| crystal | case | method | remark | result |
|---|---|---|---|---|
| gas-phase reaction PMe3 + H2O → PMe2(OH) + CH4 | - | r2SCAN-D4//PBE0-D3(BJ) | not checked against measurements | reaction enthalpy at 298 K -43.5 kJ/mol |
| the gas-phase addition MoO2Cl2 + SiH4 → MoO(SiH3)(OH)Cl2 | - | PW6B95-D3(BJ)//ωB97X-D3(BJ) | not checked against measurements | enthalpy of reaction at 298 K 36.6 kJ/mol |
| vapor-phase N₂H₄ addition to MoOCl₄ producing Mo(NH₂NH)(OH)Cl₄ | - | PBE0-D3(BJ)//ωB97X-D3(BJ) | not checked against measurements | enthalpy of reaction at 298 K -25.7 kJ/mol |
| gas-phase reaction CH2CCHC(CH2)OH → CH2C(OH)CHCCH + H | - | RPBE//PBE0-D3(BJ) | not checked against measurements | reaction enthalpy at 298 K 328.5 kJ/mol |
| gas-phase reaction SiH3(NEt2) + H2O → SiH3(OH) + HNEt2 | - | ωB97M-V//PBE0-D3(BJ) | not checked against measurements | reaction enthalpy at 298 K -41.3 kJ/mol; Gibbs free energy of reaction at 298 K and 1 bar -45 kJ/mol; Gibbs free energy of reaction at 500 K and 1 bar -49 kJ/mol; Gibbs free energy of reaction at 700 K and 1 bar -53 kJ/mol |
| gas-phase reaction CH2CHCCH → CHCHCCH + H | - | r2SCAN+rVV10//PBE0-D3(BJ) | not checked against measurements | reaction enthalpy at 298 K 451.2 kJ/mol |
| gas-phase reaction HfCl4 + cyclo[NHSiH2NHSiH2] → Hf(cyclo[NSiH2NHSiH2])Cl3 + HCl | second reactant: a molecular model of a silazane ring of two Si; surface modeled: silicon nitride | ωB97M-V//ωB97X-D3(BJ) | not checked against measurements; a structure keeps a stray imaginary mode | enthalpy of reaction at 298 K 44.7 kJ/mol; Gibbs free energy of reaction at 100 °C and 1 bar 46.3 kJ/mol; Gibbs free energy of reaction at 200 °C and 1 bar 47.5 kJ/mol; Gibbs free energy of reaction at 300 °C and 1 bar 48.7 kJ/mol; Gibbs free energy of reaction at 400 °C and 1 bar 50.0 kJ/mol |
| gas-phase reaction Al(CH3CH(CH3)O)Cl2 → AlCl2 + CH3CH(CH3)O | - | RPBE//PBE0-D3(BJ) | not checked against measurements | reaction enthalpy at 298 K 400.5 kJ/mol |
| gas-phase reaction MoO2Cl → MoO2 + Cl | - | rev-vdW-DF2//PBE0-D3(BJ) | - | reaction enthalpy at 298 K 453.0 kJ/mol |
| gas-phase reaction Ir(Me-amd)(cod) + H2 → IrH(cod) + HMe-amd | Me-amd: N,N'-dimethylacetamidinato, cod: 1,5-cyclooctadiene | ωB97M(2)//PBE0-D3(BJ) | not checked against measurements | reaction enthalpy at 298 K 181.5 kJ/mol |
| gas-phase reaction Mo(CO)5 + SiH3NHSiH3 → MoH(N(SiH3)2)(CO)5 | second reactant: a molecular model of an imide bridge; surface modeled: silicon nitride | PBE0-D3(BJ)//ωB97X-D3(BJ) | not checked against measurements; the product's new H bridges the metal and a ligand's carbon | enthalpy of reaction at 298 K 53.1 kJ/mol |
| gas-phase reaction Ir(thd)(C2H4)2 + H2 → IrH(C2H4)2 + Hthd | thd: 2,2,6,6-tetramethyl-3,5-heptanedionato | PBE0-D3(BJ) | not checked against measurements | reaction enthalpy at 298 K 125.8 kJ/mol; reaction entropy at a temperature of 298 K and a pressure of 1 bar 100 J/(mol K) |